tetragonal Zn<sub>11</sub>Pb in I4<sub>1</sub>/amd, No. 141, (310) surface plane by r2SCAN → surface energy 0.77 J/m²
tetragonal TaCuSi in P4/nmm, No. 129 by r2SCAN → modulus of rigidity (G) 106 GPa, Young's modulus 273 GPa
hexagonal Rb<sub>3</sub>O in P6<sub>3</sub>/mcm, No. 193, spin-orbit: if heavy by r2SCAN → ρ<sub>ph</sub>(300 K) along the most conductive axis 21.85 μΩ cm, maximum-to-minimum directional resistivity ratio 2.43, phonon-limited resistivity at 77 K from the Ziman formula (r2SCAN, including any spin-orbit correction) 6.67 μΩ cm, phonon-limited TCR at 300 K (r2SCAN, including any SOC correction) 0.358 % per K, r2SCAN Drude scattering time τ of electrons at 300 K, including any SOC correction 35.8 fs, plasma energy ħω_p calculated with r2SCAN, including any SOC shift 1.95 eV
monoclinic Ti<sub>3</sub>SnO<sub>7</sub> in P2<sub>1</sub>/m, No. 11 by HSE06 → volume per atom 11.9 Å³/atom
cubic Sc<sub>3</sub>HgO in Pm-3m, No. 221 by r2SCAN → E<sub>form</sub> -1.63 eV per atom
trigonal CuZnSe<sub>2</sub> in P3m1, No. 156 by r2SCAN, for the best-conducting or the mean polarisation → lowest plasmon excitation energy (polarization-averaged or polarized along the best-conducting direction) 1.93 eV
orthorhombic Sc<sub>3</sub>As<sub>2</sub>S in Immm, No. 71, (103) surface plane by r2SCAN+rVV10 → work function 3.49 eV
rhombohedral ZnAlAsSe in R3m, No. 160 by r2SCAN+rVV10 → E<sub>form</sub> -0.71 eV per atom
orthorhombic Fe<sub>2</sub>Co<sub>3</sub>Al in Cmmm, No. 65 by r2SCAN → largest atom-resolved magnetic moment 3.02 μ_B, spontaneous magnetization 1.70 T, absolute spin polarisation at the Fermi level 97 %, magnetic energy difference ΔE = E<sub>other</sub> − E<sub>FM</sub> (lowest-energy other order) 178 meV per magnetic atom
monoclinic PtSiP<sub>4</sub> in P2<sub>1</sub>/c, No. 14 by HSE06 → calculated band gap 0.47 eV
ScMgAl2 in P42/mmc, (001) surface by r2SCAN+rVV10 → surface energy 1.41 J/m²
monoclinic Bi<sub>2</sub>O<sub>2</sub>(TeO<sub>3</sub>) in C2, No. 5 by r2SCAN+rVV10 → E<sub>form</sub> -1.32 eV per atom
trigonal CuZn<sub>2</sub>ScO<sub>4</sub> in P-3m1, No. 164, temperature: 300 by r2SCAN → lattice thermal conductivity κ<sub>L</sub> in the c direction at 300 K from the phonon BTE with the r2SCAN functional 13.10 W/m·K
orthorhombic SrBiO<sub>2</sub>I in Pnma, No. 62 by r2SCAN+rVV10 → net spin moment 0.00 Bohr magnetons per atom
orthorhombic Ti<sub>3</sub>Ta<sub>2</sub>V<sub>4</sub>WO<sub>20</sub> in Cmmm, No. 65 by r2SCAN+U → largest atom-resolved magnetic moment 1.52 μ_B, spontaneous magnetization 0.00 T, magnetic energy difference ΔE = E<sub>other</sub> − E<sub>FM</sub> (lowest-energy other order) -12 meV per magnetic atom
rhombohedral HgBe<sub>4</sub>TeSe<sub>3</sub> in R3m, No. 160, temperature: 300 by r2SCAN → highest principal lattice thermal conductivity (LTC) at 300 K from an r2SCAN phonon BTE calculation 17.71 W/m·K, isotope-pure κ<sub>ph</sub> at T = 300 K, averaged over directions (BTE, r2SCAN) 15.90 W/m·K, 4-phonon to total scattering rate ratio for heat-carrying modes (phonon BTE, r2SCAN, 300 K) 12.1 %, phonon mean-free-path at a normalised accumulated thermal conductivity of 0.5 at 300 K (Peierls–Boltzmann equation, r²SCAN) 38.8 nm, κ<sub>ph</sub>,a (300 K, r2SCAN BTE) 17.71 W/m·K, phonon thermal conductivity along b at 300 K from r²SCAN Boltzmann transport calculations 17.71 W/m·K
CsCuZrSe3 in Cmcm by HSE06 → calculated min. direct gap 1.02 eV
orthorhombic MgTa<sub>2</sub>S<sub>4</sub> in Pnnm, No. 58 by Meep, on r2SCAN with the gap of HSE06 → ER of the wire-grid polarizer (WGP) at 365 nm 20.8 dB, wire-grid transmittance T at λ = 365 nm 68 %
Cu3Au3Nb2Se8 in P222 by r2SCAN → E<sub>form</sub> -0.51 eV per atom
orthorhombic Sr<sub>18</sub>NiTi<sub>6</sub>Ge<sub>2</sub>O<sub>36</sub> in Fmmm, No. 69 by r2SCAN (remark: without LO-TO splitting) → top zone-centre optical mode 809 1/cm
monoclinic zinc diselenite in C2/c, No. 15 by HSE06 → calculated band gap 4.53 eV
orthorhombic TiMoN<sub>2</sub> in Pmmn, No. 59 by r2SCAN → calculated band gap 0.00 eV
trigonal SiBCP in P3m1, No. 156 by r2SCAN → E<sub>form</sub> -0.25 eV per atom
trigonal Ba<sub>2</sub>OSe in P3<sub>1</sub>21, No. 152 by r2SCAN+rVV10 → net spin moment 0.00 Bohr magnetons per atom
monoclinic Nb<sub>2</sub>VC<sub>2</sub> in C2/m, No. 12 by r2SCAN → lowest principal value of ρ<sub>e</sub>-ph at 300 K from the r2SCAN functional 21.25 μΩ cm
monoclinic Ta<sub>3</sub>Zn<sub>2</sub>Al<sub>10</sub> in C2/m, No. 12 by r2SCAN, for the best-conducting or the mean polarisation (remark: above a zero of ε1 at 0.62 eV that is too damped to count) → lowest plasmon excitation energy (polarization-averaged or polarized along the best-conducting direction) 17.56 eV
orthorhombic RbLaSiO<sub>4</sub> in P2<sub>1</sub>2<sub>1</sub>2<sub>1</sub>, No. 19 by HSE06 → calculated band gap 6.48 eV
tetragonal Pd<sub>2</sub>S in P4<sub>2</sub>/nnm, No. 134, (101) surface plane by r2SCAN → surface energy 0.09 J/m²
cubic thulium in Fm-3m, No. 225 by r2SCAN → ρ<sub>calc</sub> 9.32 g cm⁻³, DOS(E<sub>F</sub>) 1.49 per eV per atom [measured: Tm (P63/mmc): density 9.32 g/cm³]
Mg3GeN in Pm-3m by r2SCAN → ratio of the second-largest to the largest principal plasma energy 1, solar absorptivity of a planar surface 49 %, light transmittance τ<sub>v</sub> of a layer of thickness 10 nm under daylight illumination 77 %, LSPR quality factor −ε′/ε″ (λ = 800 nm) 1.52, power reflection coefficient at 800 nm 70 %, reflectivity difference ΔR between polarisations at λ = 800 nm 0 points
orthorhombic SrIn<sub>2</sub>Se<sub>2</sub>S<sub>2</sub> in F222, No. 22 by r2SCAN+rVV10 → K<sub>0</sub> 35 GPa
tetragonal zinc diarsenide in I4<sub>1</sub>22, No. 98, (211) surface plane by r2SCAN → surface energy 0.54 J/m²